LAK gives Cs₂HfClBr₅ (#107) (remark: doubtful) a harmonic mean of the directional hole effective masses of 1.374 mₑ. GGA-PBEsol gives TaVO5 (Pmc21) (+4.5% biaxial strain in the (001) plane) a conduction-band effective mass of 1.39 mₑ. MACE-MPA-0 (machine-learned potential) gives Mg₂ZnCdO₄ (#12) a Hill shear modulus of 65.90 GPa, a Young's modulus (Voigt–Reuss–Hill average) of 171.2 GPa, a Poisson's ratio from the Hill-averaged bulk and shear moduli of 0.299, a polycrystalline P-wave velocity of 6.405 km s⁻¹, a speed of sound (shear waves, polycrystal) of 3.431 km s⁻¹ and a θD from elastic constants of 516.6 K. HSE gives AgBGe₄N₄ (#215) a conduction-band effective mass of 0.56 mₑ. HSE06+D3 gives C₄F₆ (#166) a lattice constant a of 7.751 Å, a lattice constant c of 8.023 Å, a ρ of 1.934 g/cm³, an average distance from each atom to its closest neighbor of 1.312 Å, a distance from carbon to the closest atom in its first coordination shell of 1.192 Å and a maximum distance from C to its first-shell neighbors of 1.459 Å. rev-vdW-DF2 gives H₂Mn₂O₃ (#164) (remark: not the ground state) an E_f of -1.17 eV atom⁻¹. HISS predicts that AgCu₂Bi₄ (#166) has an atomic volume of 24.6 Å^3/atom. LDA predicts that GaBN₂ (#187) has a N(E) within ~0.4 eV of EF of 0.064 states/eV per atom. MACE-MPA-0 (machine-learned potential) gives Sc₂CoNiO₆ (#14) an atomic volume of 10.0 Å^3/atom. SevenNet-l3i5 (machine-learned potential) predicts that CrPt₁₂Sn₃ (#123) has a Hill shear modulus of 47.00 GPa, a Young's modulus (Voigt–Reuss–Hill average) of 131.0 GPa, an elastic constant C11 of 270.0 GPa, an elastic constant C12 of 180.0 GPa, an elastic constant C13 of 174.8 GPa and an elastic constant C33 of 245.5 GPa. LDA+SOC gives V₂PtNi₃ (#123) (in the V₂FeNi₃ lattice) a calculated band-gap energy of 0.00 eV. N12 gives Ba₂Mg₂Sb₂O (#139) an E_f of -1.18 eV atom⁻¹.